{"formula": "Fe4NiAl5 (110)", "sg": "#123", "case": "thickness t = 4.0 Å", "xc": "DFT-PBEsol", "theoretical band-gap energy [eV]": 0.00}
{"formula": "SrRhO4", "sg": "#15", "xc": "EV93", "theoretical band-gap energy [eV]": 0.00}